Computed values

1. cubic AlSb, germanium atom occupying an aluminum lattice site (Ge<sub>Al</sub>), charge state +1: hybrid DFT (HSE06) (remark: its small supercell probably lowers the symmetry) d(Ge–Sb) for the 4 closest Sb atoms 2.67 Å, Ge–Sb bond-stretching force constant (4 nearest Sb neighbours) 5.5 eV/Å²